Computed values

- tetragonal AgHg2BSe4 (space group I-4), substitutional Au on the Ag site, 1 in 4: BEEF-vdW calculated energy gap between occupied and unoccupied states 0.000 eV